{"compound": "HfNiGeSi", "space_group": "Pmn21", "system": "(100) surface, 5.8 Å film", "method": "DFT (PBEsol)", "vacuum work function [eV]": 4.30}
{"compound": "Cs2NiO2", "space_group": "I4/mmm", "system": "(110) surface, 6.2 Å film", "method": "MACE-MPA-0 (machine-learned potential)", "E_surf [J m⁻²]": 0.12}
{"compound": "ordered In₀.₅Al₀.₅N", "system": "slab model of the (010) surface, thickness: approx. 12 Å, indexing: ordered cell", "method": "DFT (PBEsol)", "IP [eV]": 5.22}
{"compound": "(0001) dhcp cobalt surface", "system": "4.0 Å thin film", "method": "DFT-LDA", "average DOS within approximately ±0.2 eV of the Fermi level [states/eV per atom]": 0.806, "spin polarization ratio near the Fermi energy [%]": -51.21, "largest local magnetic moment (spin contribution) [μ_B]": 1.680}
{"compound": "(112̄0) CaMg₂Bi₂ surface", "space_group": "P3̄m1", "system": "4.7 Å thin film", "method": "DFT (PBEsol)", "IP [eV]": 4.54}
{"compound": "(0 0 1) θ-alumina surface", "space_group": "C2/m", "system": "5.5 Å thin film", "method": "DFT (PBE)", "average nearest-neighbor distance [Å]": 1.761, "film thickness measured between the outermost atomic centers [Å]": 4.270, "shortest interatomic distance [Å]": 1.725}
{"compound": "(0 0 1) CrB-type tantalum monoboride surface", "system": "4.7 Å thin film", "method": "WC", "remark": "doubtful: it includes the strain energy of another functional's geometry", "E_surf [J m⁻²]": 3.79}
{"compound": "ordered Ta₁.₅Nb₀.₅O₅", "space_group": "Pm", "method": "DFT (PBEsol)", "ΔH_mix relative to Ta₂O₅ (Pmmn) and Nb₂O₅ (Pmmn) [meV per atom]": 0.976}
{"compound": "Ge₂Sb₂Se₂Te₂S", "space_group": "Cm", "method": "SevenNet-0 (machine-learned potential)", "formation energy per atom [eV/atom]": -0.16}
{"compound": "Li₂Si", "space_group": "R3̄m", "system": "neutral antisite Si on the Li sublattice (Si_Li) (13-fold site), periodic cell with 24 atoms", "method": "DFT (PBEsol)", "average DOS within approximately ±0.4 eV of the Fermi level [states/eV per atom]": 0.234}
{"compound": "vanadium (V)", "space_group": "Im3̄m", "system": "(1 1 0) surface plane, 4.2 Å thin film", "method": "DFT (PBEsol)", "average nearest-neighbor distance [Å]": 2.375, "film thickness measured between the outermost atomic centers [Å]": 1.859, "shortest interatomic distance [Å]": 2.375}
{"compound": "(0 0 1) C49 titanium disilicide surface", "space_group": "Cmcm", "system": "3.5 Å thin film", "method": "PW91", "vacuum work function [eV]": 4.35, "measured": "TiSi2 (Fddd): work function = 4 eV (approximate mid-value of reported values)"}